formula	method	remark	result	observed
SnS$_2$ (0001)/cubic ZrO$_2$ (111) interface, fit 2	r2SCAN+rVV10 with HSE06 band edges	-	valence band offset (SnS$_2$ relative to ZrO$_2$) 0.636 eV; conduction band offset (SnS$_2$ relative to ZrO$_2$) -2.08 eV	-
ZnO (0001)A/WSe$_2$ (0001) interface	r2SCAN+rVV10 with HSE06 band edges	-	valence band offset (ZnO relative to WSe$_2$) -0.591 eV; conduction band offset (ZnO relative to WSe$_2$) 0.515 eV	-
SrNb$_2$O$_6$ (010)/CuGaSe$_2$ (110) interface	r2SCAN+rVV10 with HSE06 band edges	-	valence band offset (SrNb$_2$O$_6$ relative to CuGaSe$_2$) -2.97 eV; conduction band offset (SrNb$_2$O$_6$ relative to CuGaSe$_2$) 0.174 eV	-
CdZnTe$_2$ (001) [zincblende (100)]/Ge (100) interface	r2SCAN+rVV10 with HSE06 band edges	-	valence band offset (CdZnTe$_2$ relative to Ge) -0.983 eV; conduction band offset (CdZnTe$_2$ relative to Ge) -0.124 eV	-
MgS (100)/MnTiO$_3$ (0001) interface	r2SCAN+rVV10 with HSE06 band edges	-	valence band offset (MgS relative to MnTiO$_3$) -0.0346 eV; conduction band offset (MgS relative to MnTiO$_3$) 0.444 eV	-
As$_2$S$_3$ (010)/GeSb$_2$Te$_4$ (0001) interface	r2SCAN+rVV10 with HSE06 band edges	-	valence band offset (As$_2$S$_3$ relative to GeSb$_2$Te$_4$) -1.47 eV; conduction band offset (As$_2$S$_3$ relative to GeSb$_2$Te$_4$) 1.01 eV	-
Fm-3m ZrO2(110) on F-43m TiPtSn(110)	r2SCAN+rVV10 with HSE06 band edges	-	valence band offset (ZrO$_2$ relative to TiPtSn) -3.48 eV; conduction band offset (ZrO$_2$ relative to TiPtSn) 0.311 eV	-
LaCuO$_2$ (01$\bar{1}$2)/SrTiO$_3$ (100) interface	r2SCAN+rVV10 with HSE06 band edges	-	valence band offset (LaCuO$_2$ relative to SrTiO$_3$) 0.706 eV; conduction band offset (LaCuO$_2$ relative to SrTiO$_3$) 1.19 eV	-
CuScS$_2$ (11$\bar{2}$0)/ZrSiO$_4$ (100) interface	r2SCAN+rVV10 with HSE06 band edges	-	valence band offset (CuScS$_2$ relative to ZrSiO$_4$) 4.21 eV; conduction band offset (CuScS$_2$ relative to ZrSiO$_4$) -0.433 eV	-
Ia-3 Tm2O3(110) on I-42d CaGeN2(100)	r2SCAN+rVV10 with HSE06 band edges	4f levels left out	valence band offset (Tm$_2$O$_3$ relative to CaGeN$_2$) -1.48 eV; conduction band offset (Tm$_2$O$_3$ relative to CaGeN$_2$) 0.158 eV	-
SrNiF$_6$ (11$\bar{2}$0)/CrN (100) interface	r2SCAN+rVV10 with HSE06 band edges	-	valence band offset (SrNiF$_6$ relative to CrN) -2.39 eV; conduction band offset (SrNiF$_6$ relative to CrN) -0.172 eV	-
BaZnO$_2$ (01$\bar{1}$2)/AlGaAs$_2$ (100) [zincblende (110)] interface	r2SCAN+rVV10 with HSE06 band edges	-	valence band offset (BaZnO$_2$ relative to AlGaAs$_2$) -1.70 eV; conduction band offset (BaZnO$_2$ relative to AlGaAs$_2$) 0.528 eV	-
Pnma Bi2S3(100) on P31c Si3N4(10-10)	r2SCAN+rVV10 with HSE06 band edges	-	valence band offset (Bi$_2$S$_3$ relative to Si$_3$N$_4$) 0.0582 eV; conduction band offset (Bi$_2$S$_3$ relative to Si$_3$N$_4$) -4.46 eV	-
Immm LiC(101) on P63/mmc MoSe2(0001)	r2SCAN+rVV10 with HSE06 band edges	-	valence band offset (LiC relative to MoSe$_2$) -1.13 eV; conduction band offset (LiC relative to MoSe$_2$) 2.11 eV	-
Ba$_2$NF (10$\bar{1}$4)/InGaAs$_2$ (001) [zincblende (100)] interface, fit 2	r2SCAN+rVV10 with HSE06 band edges	-	valence band offset (Ba$_2$NF relative to InGaAs$_2$) -0.176 eV; conduction band offset (Ba$_2$NF relative to InGaAs$_2$) 1.10 eV	-
R-3m Ba3Nb2O8(01-15) on P-3m1 BaMg2Bi2(10-11), fit 2	r2SCAN+rVV10 with HSE06 band edges	-	valence band offset (Ba$_3$Nb$_2$O$_8$ relative to BaMg$_2$Bi$_2$) -4.58 eV; conduction band offset (Ba$_3$Nb$_2$O$_8$ relative to BaMg$_2$Bi$_2$) 1.04 eV	-
Fm-3m Ba2MgWO6(110) on P213 ZrOS(110)	r2SCAN+rVV10 with HSE06 band edges	-	valence band offset (Ba$_2$MgWO$_6$ relative to ZrOS) -1.64 eV; conduction band offset (Ba$_2$MgWO$_6$ relative to ZrOS) -0.837 eV	-
rhombohedral BaTiO$_3$ (11$\bar{2}$0)/SnO$_2$ (110) interface, fit 4	r2SCAN+rVV10 with HSE06 band edges	-	valence band offset (BaTiO$_3$ relative to SnO$_2$) 0.299 eV; conduction band offset (BaTiO$_3$ relative to SnO$_2$) 1.11 eV	-
P4mm BaTiO3(110) on Pnma BaCu2Se2(100)	r2SCAN+rVV10 with HSE06 band edges	-	valence band offset (BaTiO$_3$ relative to BaCu$_2$Se$_2$) -3.09 eV; conduction band offset (BaTiO$_3$ relative to BaCu$_2$Se$_2$) -1.49 eV	-
ScBO$_3$ (10$\bar{1}$1)/rhombohedral Al$_2$O$_3$ (01$\bar{1}$2) interface	r2SCAN+rVV10 with HSE06 band edges	-	valence band offset (ScBO$_3$ relative to Al$_2$O$_3$) 0.279 eV; conduction band offset (ScBO$_3$ relative to Al$_2$O$_3$) -1.60 eV	-
RbHoO$_2$ (10$\bar{1}$4)/MoSe$_2$ (0001) interface, fit 2	r2SCAN+rVV10 with HSE06 band edges	4f levels left out	valence band offset (RbHoO$_2$ relative to MoSe$_2$) -0.0195 eV; conduction band offset (RbHoO$_2$ relative to MoSe$_2$) 3.64 eV	-
ZrSe$_2$ (0001)/CuGaS$_2$ (101) interface	r2SCAN+rVV10 with HSE06 band edges	-	valence band offset (ZrSe$_2$ relative to CuGaS$_2$) 0.275 eV; conduction band offset (ZrSe$_2$ relative to CuGaS$_2$) -1.06 eV	-
I-42d ZnSnAs2(110) on Fd-3m Ge(110)	r2SCAN+rVV10 with HSE06 band edges	-	valence band offset (ZnSnAs$_2$ relative to Ge) -0.454 eV; conduction band offset (ZnSnAs$_2$ relative to Ge) -0.482 eV	-
SrAl$_4$O$_7$ (100)/MnO$_2$ (100) interface	r2SCAN+rVV10 with HSE06 band edges	-	valence band offset (SrAl$_4$O$_7$ relative to MnO$_2$) -1.52 eV; conduction band offset (SrAl$_4$O$_7$ relative to MnO$_2$) 2.30 eV	-
P63/mmc BN(0001) on R-3c AlF3(0001), fit 2	r2SCAN+rVV10 with HSE06 band edges	-	valence band offset (BN relative to AlF$_3$) 8.33 eV; conduction band offset (BN relative to AlF$_3$) 3.10 eV	-
Pnma La2TiO5(001) on Fd-3m Ge(110)	r2SCAN+rVV10 with HSE06 band edges	-	valence band offset (La$_2$TiO$_5$ relative to Ge) -3.39 eV; conduction band offset (La$_2$TiO$_5$ relative to Ge) 1.03 eV	-
CoAsS (010)/AlP (100) interface	r2SCAN+rVV10 with HSE06 band edges	-	valence band offset (CoAsS relative to AlP) 0.199 eV; conduction band offset (CoAsS relative to AlP) -0.281 eV	-
BaPdS$_2$ (110)/Hf$_2$N$_2$S (0001) interface, fit 2	r2SCAN+rVV10 with HSE06 band edges	-	valence band offset (BaPdS$_2$ relative to Hf$_2$N$_2$S) 0.220 eV; conduction band offset (BaPdS$_2$ relative to Hf$_2$N$_2$S) -0.327 eV	-
NiO (100)/LiC (112) interface	r2SCAN+rVV10 with HSE06 band edges	-	valence band offset (NiO relative to LiC) 0.938 eV; conduction band offset (NiO relative to LiC) 0.923 eV	-
CsPbF$_3$ (110)/Ge (110) interface	r2SCAN+rVV10 with HSE06 band edges	-	valence band offset (CsPbF$_3$ relative to Ge) -1.47 eV; conduction band offset (CsPbF$_3$ relative to Ge) 0.617 eV	-
Fm-3m CdF2(110) on Fd-3m Si(110), fit 4	r2SCAN+rVV10 with HSE06 band edges	-	valence band offset (CdF$_2$ relative to Si) -4.70 eV; conduction band offset (CdF$_2$ relative to Si) -0.589 eV	the interface of Si with CdF2: conduction band offset 0.6 eV (Si's edge is the higher, film, across a thin CaF2 layer on Si(111), XPS)
R-3m GeSb2Te4(0001) on P-3c1 Mg4Nb2O9(0001)	r2SCAN+rVV10 with HSE06 band edges	-	valence band offset (GeSb$_2$Te$_4$ relative to Mg$_4$Nb$_2$O$_9$) 1.52 eV; conduction band offset (GeSb$_2$Te$_4$ relative to Mg$_4$Nb$_2$O$_9$) -3.50 eV	-